First-principles data

[DFT-PBEsol] CoNi2B [P1] (remark: doubtful: the cells may differ in a second way, such as a distortion that only some of them made, so their differences needn't come from the stated change): alloy formation enthalpy from the I-42m parent compounds Ni3B and Co3B = 30.83 meV/atom